DFT results

According to CAM-B3LYP, a Cd-on-Zn substitution in tetragonal CsZn4P3 (P4/mmm) (1 in 16) has a computed width of the largest electronic gap close to EF of 3.409 eV and a computed ε(lowest unoccupied) − ε(highest occupied) of 3.409 eV.
At the r2SCAN+D3(BJ)-ATM level, a tetragonal Y4AgZn(110) slab (P4/mmm) (7.5 Å film) shows an E_surf of 1.11 J/m2.
According to r2SCAN meta-GGA, cubic MgTb (Pm-3m) has a magnetic moment per atom of 3.32 μ_B/atom.
At the HSE06 hybrid DFT level, InAl5P2As4 (Pm) shows a computed width of the largest electronic gap close to EF of 1.669 eV and a computed ε(lowest unoccupied) − ε(highest occupied) of 1.669 eV.
According to SOGGA, the (010) surface of Zr3Ti2N5 (Immm) (6.7 Å film) has a WF of 2.42 eV.
According to DFT (PBEsol), a Cd-on-Al substitution (site 1 of 2) in orthorhombic ordered Sc0.25In0.25Al0.5N (Pmm2) (1 in 8) has a substitutional energy of 5.07 eV.
At the DFT (PBEsol) level, a rhombohedral ordered Mg0.2Cd0.4Zn0.4Se(11-20) slab (R3m) (4.1 Å film) shows an E_surf of 0.31 J/m2.
At the HSE06 hybrid DFT level, Pb7S5SeTe (Cm) shows a lattice parameter a of 7.437 angstrom, a b lattice parameter of 4.294 angstrom and a c lattice constant of 24.69 angstrom.
According to HSE06 hybrid DFT, orthorhombic RbAuCdS2 (Pcca) has a formation energy of -0.81 eV/atom.
According to vdW-DF3-opt1, a (100) slab of orthorhombic BaZnOS (barium zinc oxysulfide) (Pca21) (9.4 Å film) (remark: doubtful: it includes the strain energy of another functional's geometry) has an E_surf of 0.50 J/m2.
At the DFT (PBEsol) level, a monoclinic Au5Cu2(110) slab (C2/c) (8.9 Å film) shows an E_surf of 1.20 J/m2.
According to LAK, a tetragonal Ta2RuNiSn2(110) slab (I-42d) (8.6 Å film) (remark: doubtful: it includes the strain energy of another functional's geometry) has an E_surf of 1.88 J/m2.
At the WC level, As substituting for Sb in InAlPSb (P2221) (12.5% As) shows a computed width of the largest electronic gap close to EF of 0.352 eV and a computed ε(lowest unoccupied) − ε(highest occupied) of 0.352 eV.
According to r2SCAN meta-GGA, an orthorhombic Ga2AlPAs2(010) slab (Imm2) (11.9 Å film) has an electron affinity (EA) of 4.17 eV.
At the DFT (PBEsol) level, a F-on-Cl substitution in rhombohedral RbRuCl6 (R-3m) (1 in 24) shows a total magnetic moment per cell of 0.000 Bohr magnetons and a maximum site-projected spin moment of 1.649 Bohr magnetons.
According to HSE06 hybrid DFT, a monoclinic CaZnAs(001) slab (C2/m) (12.7 Å film) has a computed Eg^dir of 1.484 eV.
At the r2SCAN meta-GGA level, a hexagonal Ta4C2SbAs(11-20) slab (P-6m2) (5.0 Å film) shows an electronic DOS in a window of about ±0.2 eV centered on the Fermi energy of 0.526 states/eV per atom.
According to HSE06 hybrid DFT, neutral B at an interstitial site in tetragonal NbMnAu2 (P4/mmm) (32-atom cell, from the pure elements) (remark: doubtful: it includes the strain energy of another functional's geometry) has a formation energy of 2.75 eV.
At the DFT (PBEsol) level, an orthorhombic Au2In2Bi(100) slab (Cmc21) (8.6 Å film) shows a WF of 4.25 eV.
According to r2SCAN meta-GGA, the (11-20) surface of hexagonal Gd2O3 (P-3m1) (7.4 Å film) has a maximum site-projected spin moment of 6.752 Bohr magnetons.
At the HISS+SOC level, LaNbSi3 (P63/mmc) shows an electronic DOS in a window of about ±0.4 eV centered on the Fermi energy of 0.326 states/eV per atom.
At the r2SCAN meta-GGA level, a tetragonal HfMoO4(110) slab (I41/amd) (3.5 Å film) shows an IP of 3.88 eV.
At the PET-OMat-S (machine-learned potential) level, orthorhombic Nb8Sn3AuC4 (Imm2) shows a V/N of 15.9 Å^3/atom.
At the r2SCAN meta-GGA level, a (111) slab of cubic Li2PtH6 (lithium hexahydridoplatinate(IV)) (Fm-3m) (3.8 Å film) shows an E_surf of 0.17 J/m2.
According to AM05, orthorhombic Hf3Ta2NbC6 (Pmm2) has an electronic DOS in a window of about ±0.4 eV centered on the Fermi energy of 0.263 states/eV per atom.
According to SOGGA, a neutral Hf vacancy in HfRuSb (F-43m) (24-atom cell, from the pure elements) has a formation energy of 3.01 eV.
At the HSE06 hybrid DFT level, a monoclinic SrCuNiF6(100) slab (C2) (5.4 Å film) shows an average distance from each atom to its closest neighbor of 1.949 angstrom, a height difference between the highest and lowest nuclei in the film of 4.421 angstrom and a shortest interatomic distance of 1.829 angstrom.
According to HISS, a Te-on-In substitution in CuAu-ordered copper indium sulfide (1 in 8) has a computed width of the largest electronic gap close to EF of 1.176 eV, a computed ε(lowest unoccupied) − ε(highest occupied) of 1.176 eV, a total magnetic moment per cell of 1 Bohr magnetons and a maximum site-projected spin moment of 0.277 Bohr magnetons. Experiment gives undoped CuInS2 (chalcopyrite, I-42d) a band gap of 1.5 eV.
According to SevenNet-0 (machine-learned potential), the (100) surface of YTi2Co2 (I4/mmm) (16.4 Å film) has an E_surf of 1.46 J/m2.
According to DFT (PBEsol), monoclinic SrMg7Al5 (Cm) has an electronic DOS in a window of about ±0.4 eV centered on the Fermi energy of 0.399 states/eV per atom.
At the DFT (PBEsol) level, an Ag-on-Rh substitution in cubic TiVRhGa (F-43m) (1 in 8) (remark: doubtful: the moment doesn't fit the electron count, so bands are partly filled on this k-mesh) shows an electronic DOS in a window of about ±0.4 eV centered on the Fermi energy of 0.554 states/eV per atom, a spin polarization near the Fermi level of -51.27 %, a total magnetic moment per cell of 21.8 Bohr magnetons and a maximum site-projected spin moment of 2.210 Bohr magnetons.
According to DFT-LDA, hexagonal La5Si3O (P63/mcm) has an electronic DOS in a window of about ±0.4 eV centered on the Fermi energy of 0.684 states/eV per atom.